Compound & Space group & Case & Method & Remark & Result & measured \\
\hline
As2Ga6P3Sb & No. 6 & - & LDA & doubtful: it includes the strain energy of another functional's geometry & ΔE_mix vs. Pm Ga2PAs and Pm Ga2PSb 11.54 meV atom⁻¹ & - \\
AlN3Sc2 & No. 12 & - & r²SCAN+D3(BJ) & - & average high-frequency dielectric constant 7.941 & - \\
O6Si2Sn & No. 5 & - & PBE+D3(BJ) & doubtful: it includes the strain energy of another functional's geometry & ΔE_mix vs. P3221 SiO2 and P3221 SnO2 10.02 meV atom⁻¹ & - \\
CoNi3Si8 & No. 221 & - & SCAN & - & density of electronic states g(E) within roughly 0.4 eV on either side of the Fermi level 0.184 states/eV per atom & - \\
BiSbSTe2 & - & sheet & HSEsol & doubtful & ionisation energy 5.19 eV & - \\
(10-10)-oriented Al3Cu2Ni surface & No. 164 & 14.3 Å film & revPBE & doubtful: it includes the strain energy of another functional's geometry & specific surface energy 1.15 J m-2 & - \\
CoCuInSb & Pmn21 & - & r2SCAN & - & density of electronic states g(E) within roughly 0.4 eV on either side of the Fermi level 0.559 states/eV per atom & - \\
ScAl3N4 & Pm-3m & - & PBE & - & atomic volume 9.4 Å^3/atom & - \\
rock-salt InP & Fm-3m & Si substituting for P, 1 in 16 & RPBE & doubtful & density of electronic states g(E) within roughly 0.4 eV on either side of the Fermi level 0.480 states/eV per atom & - \\
(1 0 0)-oriented Ir5Ru surface & No. 12 & 4.4 Å film & r2SCAN & - & work function Φ 5.40 eV & - \\
(10-11)-oriented hcp copper surface & No. 194 & 3.9 Å film & LDA & - & theoretical energy gap 0.00 eV & bulk Cu (phase not stated): band gap = 0 eV (a metal, no gap) \\
ordered Hf0.5Zr0.5Se2 & No. 12 & - & GLLB-SC & doubtful & electron effective mass 0.47 m_0 & - \\
ordered MoSe1.5Te0.5 & - & two-dimensional crystal & r2SCAN & - & ionisation energy 5.36 eV & - \\
ordered Zn0.5Cd0.5S0.25Se0.25Te0.5 & No. 6 & - & HSE03 & doubtful: it includes the strain energy of another functional's geometry & ΔE_mix vs. R3m Cd4SSeTe2 and R3m Zn4SSeTe2 11.89 meV atom⁻¹ & - \\
Pt5S2Se8 & P1 & - & r2SCAN & - & density of electronic states g(E) within roughly 0.4 eV on either side of the Fermi level 0.173 states/eV per atom & - \\
(1 1 0)-oriented NbW4 surface & No. 139 & 4.5 Å film & r2SCAN & - & work function Φ 4.57 eV & - \\
(0 1 0)-oriented ordered Hf0.5Zr0.5O2 surface & No. 7 & 10.1 Å film & HSE06@PBE & - & EA 2.97 eV & - \\
HfNi3 & P63/mmc & - & PBEsol & - & theoretical energy gap 0.00 eV & - \\
NbSe3TeW & No. 156 & - & PBE+D3(BJ) & doubtful & density of electronic states g(E) within roughly 0.4 eV on either side of the Fermi level 0.482 states/eV per atom & - \\
H2O4SiZn & No. 6 & Sb_{Si} defect, 1 in 4 & PBE & doubtful & net magnetic moment of the simulation cell (spin only) 0.295 Bohr magnetons; largest atomic spin magnetic moment 0.078 Bohr magnetons & - \\
L12 TaCo3 & Pm-3m & neutral Co vacancy, 32-atom cell, Co-rich & MACE-MPA-0 (machine-learned potential) & - & formation enthalpy 2.00 eV & - \\
(10-10)-oriented ordered Cd0.5Zn0.5S surface & No. 186 & 6.9 Å film & PW91 & doubtful: it includes the strain energy of another functional's geometry & specific surface energy 0.47 J m-2 & - \\
(11-20)-oriented C2CrMo3N2 surface & No. 187 & 7.1 Å film & r2SCAN & doubtful & work function Φ 4.02 eV & - \\
α-cristobalite SiO2 & P41212 & (100) surface, 10.1 Å film & r²SCAN+D4 & doubtful: it includes the strain energy of another functional's geometry & specific surface energy 2.25 J m-2 & SiO2 (amorphous): mean surface energy = 0.26 J/m² (296 K, total surface energy (enthalpy), heat of solution) \\
CGe2Si3 & No. 119 & neutral C_{Si} defect (next to 4 Ge), 30-atom cell, from the pure elements & PBE & doubtful: it includes the strain energy of another functional's geometry & formation enthalpy 0.64 eV & - \\
(1 0 0)-oriented ordered W0.5Mo0.5N surface & No. 44 & 7.2 Å film & PBEsol & - & density of electronic states g(E) within roughly 0.2 eV on either side of the Fermi level 0.644 states/eV per atom & - \\
(0 0 1)-oriented C49 hafnium disilicide surface & No. 63 & 9.1 Å film & PBE & doubtful: it includes the strain energy of another functional's geometry & specific surface energy 1.50 J m-2 & - \\
Co2Sb & P4/nmm & (100) surface, 3.7 Å film & LDA & - & magnetic moment 0.83 Bohr magnetons per atom & - \\
Nb4S3Se5 & P3m1 & Br substituting for Se (site 5 of 5), 1 in 15 & PET-OMAD-S (machine-learned potential) & doubtful: it includes the strain energy of another functional's geometry & substitution energy E_sub -0.52 eV & - \\
MoS2Se2Ta & No. 187 & Fe_{Mo} defect, under -3% of biaxial strain in the (0001) plane (on the ordered crystal's own axes), 1 in 4 & PBE+D3(BJ) & - & substitution energy E_sub 2.78 eV & - \\
tetragonal lead titanium oxide & No. 99 & Ag_{Pb} defect, 25% Ag & PBE & doubtful & mean dopant-site bond length (CN = 4) 2.591 Å & - \\
CaGa2S4 (calcium gallium sulfide) & No. 66 & neutral V_{Ca} defect, 28-atom cell & PBEsol & - & average nearest-neighbor outward relaxation at the defect site 0.058 Å; greatest distance moved by any host atom 0.092 Å & - \\